With PBEsol on r2SCAN geometries, we obtain for vacancy-mediated Zr diffusion in cubic RuAl intermetallic (Pm-3m, #221) (from Zr_Ru plus V_Ru, ground-state pair has Zr moved to the Al sublattice, rich-limit chemical potentials from the elements or vanishing vacancy formation energy, competing compounds neglected) (remark: the same calculation in r2SCAN missed its lab check; an upper bound; diffusion in real samples may be far faster) an activation energy of diffusion with equilibrium vacancies, Ru-rich of 3.97 eV and an activation energy of diffusion with equilibrium vacancies, Al-rich of 2.72 eV. With PBEsol on r2SCAN geometries, we obtain for Ti-site Y (YTi) in cubic titanium nitride TiN (Fm-3m, #225) (Δμi ≤ 0 and vacancy E_f ≥ 0 as the only bounds on the rich limits, no limits from other compounds) (remark: not checked against measurements) a defect formation energy of dissolved Y, Ti-rich chemical potentials, bulk Y reference of 0.58 eV and a defect formation energy of dissolved Y, N-rich chemical potentials, bulk Y reference of -1.96 eV. With DFT (r2SCAN), we obtain for an O atom (bonded to 3 In and 1 Zn; 3.51 Å from the defect) (the lower in coupling of 2 such) at an O vacancy holding one H (charge -1; as H on metal; the missing O was bonded to 3 In; nearest metals In at 1.8 Å, In at 2.1 Å, In at 2.7 Å, In at 3.5 Å and In at 3.6 Å) in non-crystalline In-Zn oxide of metal composition In:Zn = 2:1 (remark: such values missed their lab check; a learned potential made the glass; it may ionize in a larger cell; metals trap two of the electrons, and in HSE06 such forms are almost never as stable as charge +1) a C_Q(¹⁷O) of 1.70 MHz and a η (EFG) of 0.40. With DFT (r2SCAN), we obtain for an extra Co atom in amorphous MgSiO3 (charge +2, mean over cells' lowest sites) (remark: this method missed its lab check; a learned potential made the glass) a first-neighbour distance of the Co atom of 1.97 angstrom. Calculations on Si2H6 adsorbed on bare wurtzite ZnO(10-10) (coverage 0.75 per nm², intact) with r2SCAN+rVV10 (remark: at best metastable, as a reacted form is lower in r2SCAN+rVV10) yield a shortest H-Zn bond length between adsorbate and surface of 1.98 angstrom, a largest change in Si–H bond distance upon adsorption of 0.033 angstrom and a largest Si-Si bond length change, adsorbed minus free molecule of 0.001 angstrom. Calculations on the reaction Ir(MeCp)(cod)* → Ir(cyclo[CCH2CH2CHCHCH2CH2CH])(MeCp)* + H* on Ir(111) precovered with 7.4 O per nm² (1.61 nm² cell, cod: 1,5-cyclooctadiene) with harmonic transition-state theory on optB88-vdW//rev-vdW-DF2 (remark: the same calculation in rev-vdW-DF2 missed its lab check on clean surfaces' barriers; any barrier to entering the layer is left out; may be too fast, as any rise to the separated fragments isn't counted) yield a log10 of the reactive sticking coefficient at 300 °C, neglecting site blocking by the layer of -3.2. With r2SCAN+rVV10, we obtain for tetragonal (P42/nmc) HfO2 with Ga on 9.38% of the cation sites and V on 9.38% of the cation sites (stress-free, one quasi-random Hf26Ga3V3O64 cell) (remark: this method missed its lab check; the tetragonal cell is distorted, and is tetragonal only on average) a mean static dielectric constant at fixed strain of 28.2, a lowest principal static κ at fixed strain of 17.7, an intermediate principal value of the clamped static dielectric tensor of 28.8 and a highest principal component of the static clamped-strain permittivity of 38.1. With DFT (r2SCAN), we obtain for a Zn atom (with a share of the trapped electrons; neighbours O at 1.90 and 2.01 Å; nearest metal In at 2.55 Å; 1.17 Å from the defect) at an O vacancy (charge 0; the missing O was bonded to 1 In and 2 Zn; nearest metals Zn at 1.2 Å, In at 1.8 Å, Zn at 2.5 Å, Zn at 3.3 Å and Zn at 3.3 Å) in amorphous In-Ga-Zn-O (In:Ga:Zn = 2:1:3) (remark: such values missed their lab check; a learned potential made the glass) a nuclear quadrupole coupling constant C_Q of ⁶⁷Zn of 44.4 MHz and a η (EFG) of 0.56. With ωB97M-V/SMD//B3LYP-D4 with no outer waters, we obtain for the aqueous [Cr(NO3)(OH)(H2O)4]⁺ ion (octahedral, quartet, ligand bound by 1 O; ligand, in any protonation state: nitrate) (remark: a structure keeps a stray imaginary mode) a highest occupied orbital eigenvalue εH of -10.286 eV, an orbital energy of the possibly diffuse LUMO of 0.157 eV, an implicit-solvent free energy of solvation of -415.1 kJ mol⁻¹ and a dipole moment μ about the centre of mass of 18.33 D. With r2SCAN ΔSCF, we obtain for the nearest metal to an H on metal at interstitial H (charge -1) in amorphous In-Ga-Zn-O (In:Ga:Zn = 3:1:2) (remark: not checked against measurements; a learned potential made the glass; without the cell's charged background, about 0.2 eV higher per unit of positive charge; some sites include a lasting rearrangement of the glass; most sites probably have a lower form) an In 3d XPS binding-energy shift from the element's average in the defect-free film (mean over 10 In-occupied sites) of -0.08 eV, a ΔEB(In 3d) relative to the In average in the defect-free film (minimum of 10 In sites) of -0.45 eV, an Eb(In 3d, highest of 10 In sites) − Eb(In 3d, defect-free film mean) of 0.19 eV, a mean core-level binding-energy shift ΔEB of In 3d (4 sites bonded to 4 O and 1 H, zero at the In average of the defect-free film) of 0.01 eV and a mean core-level binding-energy shift ΔEB of In 3d (6 sites bonded to 5 O and 1 H, zero at the In average of the defect-free film) of -0.14 eV. Calculations on gaseous TeCl(NMe2) (name: chloro(dimethylamido)tellurium) with binary-encounter-Bethe (BEB) theory on G0W0 levels//ωB97X-D3(BJ) (remark: this method missed its lab check) yield a total electron-impact ionization cross section at the peak of 17.4 Å². Calculations on a B–vacancy defect pair (BGe–VGe) in zinc-blende SiGe (F-43m, #216) (ordered alloy, total magnetic moment 1 μB for q = 0 and 0 μB for q = -1) with hybrid DFT (HSE06) (remark: the same atoms are lower as another defect; the spin is unsure; a lower electronic state was found; from an extrapolated curve; such barriers missed their lab check, and real ones can be far lower) yield a ΔEb for hole capture, q = -1 (classical, from potential energy curves along the configuration coordinate) of 0.00 eV and an activation barrier for capture of a hole at charge -1, Marcus model of 0.01 eV.